Compound & Case & Method & Remark & Core-electron binding energy shift ΔCEBE of O 1s from the O mean in the defect-free film [eV] \\
\hline
amorphous InGaZnO4 (cooled at 270 K/ps) & O atom (neighbours Zn at 1.89 Å (which has 4 O), Zn at 1.97 Å (5 O), In at 2.09 Å (6 O)), defect-free, quenched sample 2 & LAK ΔSCF on r2SCAN geometries & not checked against measurements; a learned potential made the glass & -0.72 \\